Task: estimate the PBEsol result for CoAg in R-3m.
Answer: magnetic moment 0.85 μB/atom

Q: What does LDA give for an ordered Hf<sub>0.5</sub>Zr<sub>0.5</sub>N(11-20) slab in P-6m2, No. 187 (film thickness 4.7 Å)?
A: The mean distance to the nearest neighbour is 2.089 Å, the distance between the film's outermost nuclei is 3.014 Å and the shortest distance between two atoms is 2.035 Å.

Q: What does PET-OMat-S (machine-learned potential) give for a NiAs-type CrSb(10-10) slab (film thickness 13.7 Å)?
A: The surface energy is 0.89 J/m2.

Task: estimate the PBE result for K<sub>2</sub>MgMnF<sub>6</sub> in C2/m, No. 12.
Answer: magnetic moment 0.50 μB/atom

Q: What does HSE06@PBE give for Cd<sub>2</sub>HgZnTe<sub>4</sub> in I-4, No. 82?
A: The computed widest gap near the Fermi level is 1.036 eV and the computed gap between filled and empty levels is 1.036 eV.

Q: What does r²SCAN give for Ta<sub>2</sub>B in I4/mcm, No. 140?
A: The density of states within about 0.4 eV of the Fermi level is 0.413 states/eV per atom.

Q: What does LDA give for GaAl5 in C2/m?
A: The density of states within about 0.4 eV of the Fermi level is 0.406 states/eV per atom.

Q: What does r²SCAN give for a neutral vacancy on the silicon sublattice in Pt<sub>3</sub>Pd<sub>3</sub>GeSi<sub>2</sub> in P31m, No. 157 (calculated in a cell of 27 atoms)?
A: The density of states within about 0.4 eV of the Fermi level is 0.330 states/eV per atom.

Q: What does WC give for MgZr3Si4 in Imm2?
A: The volume is 17.6 Å³/atom.

Q: What does PBEsol give for a Pb<sub>2</sub>SnTiO<sub>6</sub>(100) slab in I4/m, No. 87 (film thickness 11.4 Å)?
A: The ionization potential is 5.90 eV.

Task: estimate the EAM (force field) result for FeCoPd in I4mm, No. 107.
Answer: lowest optical phonon at the zone centre (negative if imaginary) 144.6 cm⁻¹

Task: estimate the LDA result for Cu2InAlO4 in P-3m1 (remark: doubtful: it includes the strain energy of another functional's geometry).
Answer: formation energy -1.81 eV/atom